DFT (r2SCAN) run on cubic Nb3Sb2Te5 (space group I-43m, cubic) finished: average partial charge on niobium by Bader partitioning = 1.08 e, average partial charge on antimony by Bader partitioning = -0.17 e, average partial charge on tellurium by Bader partitioning = -0.58 e
DFT (r2SCAN) run on monoclinic V6W2Al (space group C2/m, monoclinic) finished: average partial charge on vanadium by Bader partitioning = 0.41 e, average partial charge on tungsten by Bader partitioning = -1.44 e, average partial charge on aluminum by Bader partitioning = 0.45 e
DFT (r2SCAN) run on BaCu2AlS4 (space group I222) finished: average partial charge on barium by Bader partitioning = 1.52 e, average partial charge on copper by Bader partitioning = 0.55 e, average partial charge on aluminum by Bader partitioning = 2.35 e, average partial charge on sulfur by Bader partitioning = -1.24 e
DFT (r2SCAN) run on tetragonal Hf4CuAg (space group P4/mmm, tetragonal) finished: average partial charge on copper by Bader partitioning = -1.24 e, average partial charge on silver by Bader partitioning = -1.16 e
DFT (r2SCAN) run on tetragonal BaPt4In4 (space group P4_2/nmc, tetragonal) finished: average partial charge on barium by Bader partitioning = 1.41 e, average partial charge on platinum by Bader partitioning = -1.05 e, average partial charge on indium by Bader partitioning = 0.70 e
DFT (r2SCAN) run on monoclinic Ag3Ga(PO4)2 (space group C2/m, monoclinic) finished: average partial charge on silver by Bader partitioning = 0.70 e, average partial charge on gallium by Bader partitioning = 2.14 e, average partial charge on phosphorus by Bader partitioning = 3.87 e, average partial charge on oxygen by Bader partitioning = -1.50 e
DFT (r2SCAN) run on Y2Pt4AgGe3 (space group P-4m2) finished: average partial charge on yttrium by Bader partitioning = 1.86 e, average partial charge on platinum by Bader partitioning = -1.08 e, average partial charge on silver by Bader partitioning = -0.08 e, average partial charge on germanium by Bader partitioning = 0.23 e
DFT (r2SCAN) run on orthorhombic Y2PdS (space group Cmcm, orthorhombic) finished: average partial charge on yttrium by Bader partitioning = 1.71 e, average partial charge on palladium by Bader partitioning = -1.74 e, average partial charge on sulfur by Bader partitioning = -1.68 e
DFT (r2SCAN) run on tetragonal In3Ga5 (space group P4/mmm, tetragonal) finished: average partial charge on indium by Bader partitioning = 0.04 e, average partial charge on gallium by Bader partitioning = -0.03 e
DFT (r2SCAN) run on TiV(PO4)3 (space group R3c) finished: average partial charge on titanium by Bader partitioning = 2.50 e, average partial charge on vanadium by Bader partitioning = 2.49 e, average partial charge on phosphorus by Bader partitioning = 3.92 e, average partial charge on oxygen by Bader partitioning = -1.39 e
DFT (r2SCAN) run on CsAlP2O7 (space group P21/c) finished: average partial charge on cesium by Bader partitioning = 0.90 e, average partial charge on aluminum by Bader partitioning = 2.64 e, average partial charge on phosphorus by Bader partitioning = 3.90 e, average partial charge on oxygen by Bader partitioning = -1.62 e
r2SCAN+U run on trigonal Mn2PtO6 (space group P321, trigonal) finished: average partial charge on manganese by Bader partitioning = 2.03 e, average partial charge on platinum by Bader partitioning = 1.74 e, average partial charge on oxygen by Bader partitioning = -0.97 e